HISS predicts that Nb on Hf's site next to a vacancy of O in monoclinic HfO2 (space group P21/c) (on the O site with 4 Hf neighbours at a mean 2.20 Å, net spin 2 μB at charge -1 and 1 μB at charge -2) (remark: such values missed their lab check) has a Franck-Condon photoionization energy for electron release from charge -2 of 1.25 eV.